Ti6SiAs2 (space group P-62m) | DFT-r2SCAN | product of resistivity and electron mean free path along the least favourable axis: 46.9 ×10⁻¹⁶ Ω m²
AlCoZr4 (space group I422) | DFT-r2SCAN | product of resistivity and electron mean free path along the least favourable axis: 28.5 ×10⁻¹⁶ Ω m² | current spin polarisation P: 40 %
MnCuSrSe3 (space group P2_1/m) | DFT-r2SCAN | product of resistivity and electron mean free path along the least favourable axis: 83.8 ×10⁻¹⁶ Ω m² | current spin polarisation P: 86 %
Y2Ni4GeP3 (space group P4mm) | DFT-r2SCAN | product of resistivity and electron mean free path along the least favourable axis: 15.3 ×10⁻¹⁶ Ω m²
LaRhIrSnP (space group P4/nmm) | DFT-r2SCAN | product of resistivity and electron mean free path along the least favourable axis: 33.0 ×10⁻¹⁶ Ω m²
ZnAu5La6 (space group Immm) | DFT-r2SCAN | product of resistivity and electron mean free path along the least favourable axis: 17.6 ×10⁻¹⁶ Ω m²
LaRh6Sb4 (space group P-6m2) | DFT-r2SCAN | product of resistivity and electron mean free path along the least favourable axis: 28.2 ×10⁻¹⁶ Ω m²
Ba2Ag3AuBi4 (space group P-4m2) | r2SCAN+rVV10 | product of resistivity and electron mean free path along the least favourable axis: 93.3 ×10⁻¹⁶ Ω m²
BiBaSb (space group P2_1/m) | r2SCAN+rVV10 | product of resistivity and electron mean free path along the least favourable axis: 267 ×10⁻¹⁶ Ω m²
PtV2Ti (space group P4_2/mmc) | DFT-r2SCAN | product of resistivity and electron mean free path along the least favourable axis: 20.6 ×10⁻¹⁶ Ω m²
V3SiC (space group Cmcm) | DFT-r2SCAN | product of resistivity and electron mean free path along the least favourable axis: 25.5 ×10⁻¹⁶ Ω m²
Ni2ZnSi2 (space group P-3m1) | DFT-r2SCAN | product of resistivity and electron mean free path along the least favourable axis: 14.4 ×10⁻¹⁶ Ω m²
Mn4Sb3Te (space group P-6m2) | DFT-r2SCAN | product of resistivity and electron mean free path along the least favourable axis: 248 ×10⁻¹⁶ Ω m²
ordered LaGa0.5Al1.5 (space group Pmm2) | DFT-r2SCAN | product of resistivity and electron mean free path along the least favourable axis: 25.1 ×10⁻¹⁶ Ω m²
Zr2Si (space group I4/mmm) | DFT-r2SCAN | product of resistivity and electron mean free path along the least favourable axis: 18.2 ×10⁻¹⁶ Ω m²
CrRh5Cu2 (space group I4/mmm) | DFT-r2SCAN | product of resistivity and electron mean free path along the least favourable axis: 9.15 ×10⁻¹⁶ Ω m² | current spin polarisation P: 24 %
Al9Pt2Ca (space group I4_1/amd) | DFT-r2SCAN | product of resistivity and electron mean free path along the least favourable axis: 43.9 ×10⁻¹⁶ Ω m²
RuMn8Mo3 (space group P3m1) | DFT-r2SCAN | product of resistivity and electron mean free path along the least favourable axis: 40.3 ×10⁻¹⁶ Ω m²
YZrRh2 (space group P4/mmm) | DFT-r2SCAN | product of resistivity and electron mean free path along the least favourable axis: 11.9 ×10⁻¹⁶ Ω m²
Al2RhSc (space group Cmcm) | DFT-r2SCAN | product of resistivity and electron mean free path along the least favourable axis: 13.4 ×10⁻¹⁶ Ω m²
GaMnCr4 (space group C2/m) | DFT-r2SCAN | product of resistivity and electron mean free path along the least favourable axis: 21.6 ×10⁻¹⁶ Ω m²
Zr5O2N5 (space group Cm) | DFT-r2SCAN | product of resistivity and electron mean free path along the least favourable axis: 171 ×10⁻¹⁶ Ω m²
InTiHf2B (space group P4/mmm) | DFT-r2SCAN | product of resistivity and electron mean free path along the least favourable axis: 203 ×10⁻¹⁶ Ω m²
SnAu3Mg (space group Pmmn) | DFT-r2SCAN | product of resistivity and electron mean free path along the least favourable axis: 16.8 ×10⁻¹⁶ Ω m²